Calculated properties

## the (101) surface of tetragonal (P42/nmc) HfO2, indexed on the primitive cell, with water at a chemical potential of -1.0 eV from a free molecule's energy at 0 K, lowest termination found
r2SCAN+rVV10 results
remark: not checked against measurements
water coverage: 6.7 H2O per nm²

## the (011) surface of non-polar orthorhombic (Pbcn) ZrO2, with water at a chemical potential of -1.0 eV from a free molecule's energy at 0 K, lowest termination found
r2SCAN+rVV10 results
remark: not checked against measurements; the Pbcn crystal isn't quite a minimum
water coverage: 7.8 H2O per nm²